compound & space group & case & theory & remark & result \\
\hline
Co$_2$HfSi$_2$ & I4/mmm & $\mathrm{Mg_{Co}}$ defect, site fraction 1/10 & MACE-MPA-0 (machine-learned potential) & - & substitutional energy 2.11 eV \\
rhombohedral β-CuCNS & - & $\mathrm{Se_{N}}$ defect, site fraction 1/13 & PBEsol & - & total magnetization of the cell 1 μ_B; max. atomic spin moment m$_s$ 0.288 μ_B \\
Mg$_3$Zn$_4$Se$_7$ & R3m & $\mathrm{As_{Se}}$ defect (site 7 of 7), site fraction 1/21 & r2SCAN+D4 & - & total magnetization of the cell 1 μ_B; max. atomic spin moment m$_s$ 0.419 μ_B \\
Mn2CoSb & F-43m & (110) surface, 4.2 Å film & HSE06 & - & work function 3.86 eV \\
Ag$_2$AuVS$_4$ & I$\bar{4}$2m & - & r2SCAN & without LO-TO splitting & ω$_{max}$(Γ) 434 1/cm \\
Sr$_3$LaTaAl$_3$O$_{12}$ & Amm2 & - & HSE06 & - & DOS within ~0.4 eV of E$_F$ 0.306 states/eV per atom \\
Y$_4$RhAl & F$\bar{4}$3m & $\mathrm{Tl_{Al}}$ defect, site fraction 1/4 & MS0 & doubtful: it includes the strain energy of another functional's geometry & substitutional energy -0.37 eV \\
Nb$_3$Ge$_2$ & P4/mbm & (100) surface plane, 3.4 Å thick & PBEsol & - & work function 4.42 eV \\
Hf$_2$CoSn & P2$_1$/m & (010) surface plane, 5.4 Å thick & r2SCAN & - & work function 4.12 eV \\
AgCd$_2$AlS$_4$ & Ama2 & - & r2SCAN & - & electron band mass 0.21 m_e \\
Zr$_2$NiZn$_3$ & P6$_3$/mmc & - & PBEsol & - & DOS within ~0.4 eV of E$_F$ 0.877 states/eV per atom \\
Cd$_2$HgZnS$_4$ & I$\bar{4}$ & neutral $\mathrm{Zn_{Hg}}$ defect, 32-atom simulation cell, with respect to the elemental phases & r2SCAN+D4 & - & E$_{form}$ -1.44 eV \\
Ru$_2$P$_3$N & Pm & - & PBEsol & - & DOS within ~0.4 eV of E$_F$ 0.192 states/eV per atom; enthalpy of mixing ΔH$_{mix}$ from the Pnnm end members RuN$_2$ and RuP$_2$ 149.7 meV atom⁻¹ \\
Co$_4$Si$_5$ & P2$_1$/m & $\mathrm{Ru_{Co}}$ defect (site 1 of 4), site fraction 1/16 & r2SCAN & - & DOS within ~0.4 eV of E$_F$ 0.347 states/eV per atom \\
Ti$_4$BiN$_2$S & P$\bar{6}$m2 & (11$\bar{2}$0) surface plane, 4.8 Å thick & r2SCAN & - & DOS within ~0.2 eV of E$_F$ 0.657 states/eV per atom \\
BaMoO3 & R-3m & - & AM05 & - & DOS within ~0.4 eV of E$_F$ 0.417 states/eV per atom; electron spin polarization in an energy window around E$_F$ 28.43 %; max. atomic spin moment m$_s$ 0.819 μ_B \\